Within r²SCAN, the Σ21 (4-21)[11-2] symmetric tilt grain boundary in rock-salt ZrN is found to have a minimum N-N separation of 2.96 angstrom, a minimum N-Zr distance of 2.14 angstrom and a minimum Zr-Zr separation of 3.01 angstrom.

Within RPBE//rev-vdW-DF2, the reaction HF* → F* + H* on Co/Si-terminated CoSi(100) (remark: not checked against measurements) is found to have a ΔE_rxn (species adsorbed separately) of -1.00 eV.

Within ωB97X-D3(BJ), gaseous TiCl2I⁻ (triplet, anion of: dichloroiodotitanium) is found to have a net atomic charge of titanium in the Hirshfeld scheme of 0.14 e, a per-atom Cl Hirshfeld charge of -0.36 e, a net atomic charge of iodine in the Hirshfeld scheme of -0.40 e, an unpaired spin population on titanium from Hirshfeld analysis of 1.88, a spin population (Hirshfeld) of each chlorine atom of 0.02 and an unpaired spin population on iodine from Hirshfeld analysis of 0.06.

Si at an interstitial site (Si_i) in zinc monoselenide was studied in HSE06 (remark: a lower state may be missing; the guest may have taken a host atom's site; this method missed its lab check), where its highest thermodynamically stable charge state equals 4 e.

the reaction Al(CH3)3(g) → 1/4 Al4C3(s) + 9/4 CH4(g) was studied in RPBE//rev-vdW-DF2 (remark: this method missed its lab check, putting depositions too far uphill), where its ΔEel for the reaction equals -1.28 eV, its reaction free energy at 200 °C with each gas at 1 bar equals -1.62 eV, its reaction free energy at 300 °C with each gas at 1 bar equals -1.69 eV and its reaction free energy at 400 °C with each gas at 1 bar equals -1.75 eV.

Within r2SCAN + T-matrix and Boltzmann transport, an Au-for-Ga substitution (AuGa) in gallium mononitride (orientation-averaged, defect charge +1, spin moment 3 μB, concentration 1·10²⁰ cm⁻³, neglecting scattering by free electrons and holes) (remark: this method missed its lab check on dopants that give free carriers; the defect's scattering is probably a little low; leaves out scattering by the defect's spin or reorientation) is found to have a kL (T = 300 K, boundary scattering length 20 nm) of 16.3 W m-1 K-1, a kL (T = 300 K, boundary scattering length 100 nm) of 33.7 W m-1 K-1 and a kL (T = 300 K, boundary scattering length 1000 nm) of 54.2 W m-1 K-1.

Within r2SCAN+rVV10//rev-vdW-DF2, cleavage of hydrogen from surface-bound H2O, with OH and H both staying adsorbed, on Mo3Si(110) terminated by silicon (remark: not checked against measurements) is found to have a ΔE_rxn (species adsorbed separately) of -0.27 eV.

Within rev-vdW-DF2, the band of the Ge-H stretch of GeH bonded to three Ge (one mode per cell) at the reacting site before the step GeH4(g) → GeH3* + H* (at two bonded surface atoms (bare Ge and bare Ge)) on Ge(110) with adsorbed H covering the rest of the surface (1.4 nm² per periodic cell) is found to have an ω_harm of 1924 cm-1.